an O vacancy near the interface of nitrided SiO2 on the polar faces of 4H-SiC, 0.6 Å into the amorphous SiO2 from interface 2, the C face, (000-1), of 4H-SiC against nitrided SiO2, total charge 0, reaction: Si-C + H2O → Si-OH + H-C | HSE06 (remark: one path at one site in one model; an end point may not be fully relaxed; may include a change elsewhere in the stack; the path dips below its start; not checked against measurements) | EIS relative to neutral site + H2O(g) 0.70 eV
non-defective Hf-O bond near the HfSiO4-on-Si(001) interface, 1.4 Å into the amorphous HfSiO4 from interface 1, the upper (001) face of Si against HfSiO4, total charge 0, reaction: Hf-O + H2O → Hf-OH + H-O | HISS (remark: one path at one site in one model; the bonds that change differ from those named; not checked against measurements) | EIS relative to neutral site + H2O(g) -0.12 eV | ETS − E(site⁰) − E(H2O, gas) 1.54 eV | final-state energy relative to the isolated neutral site and gas-phase H2O 1.15 eV